Simulation summary

r2SCAN gives orthorhombic Sr3Pt4In4 [Immm] a formation energy from the elements of -0.85 eV per atom.

r²SCAN+rVV10 gives tetragonal Rh2AgZn3 [P4/mmm] a formation energy from the elements of -0.35 eV per atom.

r²SCAN+rVV10 predicts that hexagonal SrMo6Te6 [P-6] has a formation energy from the elements of -0.53 eV per atom.

r²SCAN+rVV10 predicts that Tb2SbSe [Pmmn] has a formation energy from the elements of -1.75 eV per atom.

r²SCAN+rVV10 predicts that cubic antiperovskite Mg3SbN has a formation energy from the elements of -0.78 eV per atom.

r2SCAN gives cubic Laves phase HfW2 a formation energy from the elements of -0.17 eV per atom.

r²SCAN+U predicts that NiGeF6 [R-3] has a formation energy from the elements of -2.55 eV per atom.

r2SCAN gives orthorhombic Hg5O4Cl2 [Ibam] a formation energy from the elements of -0.53 eV per atom.